DFT results

At the r²SCAN level, Ca2HgZnTe4 [I-42m] shows a bulk modulus of 33 GPa.

According to a hydrogen-like model (on r2SCAN+rVV10's band mass), a nitrogen interstitial in Pb2SbI [R-3m, rhombohedral] (remark: a hydrogen-like estimate) has an E_A − E_V of 0.00 eV and a distance of the deepest charge transition level from the closer band edge of 0.00 eV.